r2SCAN predicts that Ca₄O₁₀Ti₃ (Pbca) has a magnetization M of 0.0 μB/atom.